Calculated properties

When Ge2Si3C5 (space group P3m1) is calculated with PW91 (remark: doubtful: it includes the strain energy of another functional's geometry), the heat of formation is 0.00 eV atom⁻¹.

We ran MACE-MPA-0 (machine-learned potential) on CdBaOS (space group #63) and found that its heat of formation is -1.62 eV atom⁻¹.

When Cd2SrS3 (space group #65) is calculated with DFT-PBEsol, the heat of formation is -0.86 eV atom⁻¹.

When In2CuSbS2 (space group #119) is calculated with PET-MAD-S 1.6 (machine-learned potential), the heat of formation is -0.42 eV atom⁻¹.

When AlCdS2F (space group #123) is calculated with DFT-PBEsol, the heat of formation is -1.24 eV atom⁻¹.

We ran SevenNet-0 (machine-learned potential) on CoAl2 (space group Cmmm) (remark: doubtful: it relaxed to a cell whose proportions differ from the given one's by over 8%) and found that its heat of formation is -0.40 eV atom⁻¹.

We ran DFT-PBEsol on SrLaScO4 (space group I4mm) and found that its heat of formation is -3.37 eV atom⁻¹.

We ran SevenNet-l3i5 (machine-learned potential) on MnCdTe2 (space group #164) (remark: not the ground state) and found that its heat of formation is -0.21 eV atom⁻¹.

When AgCuAs2Se2 (space group Pmn21) is calculated with PBE+D3(BJ) (remark: doubtful: it includes the strain energy of another functional's geometry), the heat of formation is -0.01 eV atom⁻¹.

We ran WC on Ta2AlLuO8 (space group #3) (remark: doubtful: it includes the strain energy of another functional's geometry) and found that its heat of formation is -3.08 eV atom⁻¹.

We ran DFT-PBE on SnCsI2Br (space group #74) (Imma-ordered) and found that its heat of formation is -1.19 eV atom⁻¹.

When GaRu3 (space group #139) is calculated with DFT (LDA), the heat of formation is 0.01 eV atom⁻¹.